Calculations on V₂Mo₃ [R3̄m] with r2SCAN yield a net magnetic moment of 0.00 μB per atom.
Calculations on CaHgO₂ [R3̄m] with r²SCANh yield a net magnetic moment of 0.00 μB per atom.
Calculations on Ni₆CrO₈ [Immm] with r²SCAN+U+rVV10 yield a net magnetic moment of 0.27 μB per atom.
Calculations on CdIn₂SiP₄ [I4̄2m] with r2SCAN yield a net magnetic moment of 0.00 μB per atom.
With r²SCAN+U, we obtain for CuAu2O4 [I41/a] a net magnetic moment of 0.14 μB per atom.
Calculations on LiCd [P6̄m2] with r2SCAN yield a net magnetic moment of 0.00 μB per atom.
Calculations on ReOs2GaGe4 [Pnn2] with r2SCAN yield a net magnetic moment of 0.00 μB per atom.
Calculations on NaLa3O4 [Pm-3m] with r2SCAN yield a net magnetic moment of 0.00 μB per atom.